With PBEsol on HSE06 geometries, we obtain for a C vacancy (charge 0; 3.8 Å into the 4H-SiC from the interface at the Si face (0001) of 4H-SiC; nearest its centre are Si at 1.8 Å, Si at 1.9 Å and Si at 1.9 Å) in a stack of SiO2 on 4H-SiC(0001) and (000-1) (remark: atoms' shifts narrowly missed their lab check; one small model of the interface) an initial-state C 1s binding-energy shift caused by the defect (mean over 2 atoms 3.1 Å from the defect's centre, the higher in value of 2 sorts there) of 0.17 eV, an initial-state C 1s binding-energy shift caused by the defect (one atom 3.2 Å from the defect's centre) of -0.06 eV, an initial-state C 1s binding-energy shift caused by the defect (one atom 3.3 Å from the defect's centre, the lower in value of 2 sorts there) of -0.18 eV, an initial-state C 1s binding-energy shift caused by the defect (one atom 3.3 Å from the defect's centre, the higher in value of 2 sorts there) of -0.06 eV and an initial-state Si 2p binding-energy shift caused by the defect (one atom 3.5 Å from the defect's centre) of 0.02 eV.

With PBEsol on r2SCAN geometries, we obtain for a Ti vacancy (4.1 Å into the electrode from the electrode's outer plane; nearest its centre are C at 2.0 Å, C at 2.1 Å and Al at 2.8 Å) in a stack of monoclinic HfO2(001) between Ti3AlC(001) electrodes (remark: atoms' shifts narrowly missed their lab check; one small model of the interface; the stack's own moments are left out) an initial-state C 1s binding-energy shift caused by the defect (one atom 2.0 Å from the defect's centre) of -0.23 eV, an initial-state C 1s binding-energy shift caused by the defect (one atom 2.1 Å from the defect's centre) of -0.25 eV, an initial-state Al 2p binding-energy shift caused by the defect (mean over 2 atoms 2.8 Å from the defect's centre) of -0.10 eV, an initial-state Ti 2p binding-energy shift caused by the defect (mean over 2 atoms 2.8 Å from the defect's centre, the lower in value of 2 sorts there) of -0.03 eV, an initial-state Ti 2p binding-energy shift caused by the defect (mean over 2 atoms 2.8 Å from the defect's centre, the higher in value of 2 sorts there) of 0.04 eV and an initial-state Ti 2p binding-energy shift caused by the defect (mean over 3 atoms 2.9 Å from the defect's centre, the lower in value of 2 sorts there) of -0.04 eV.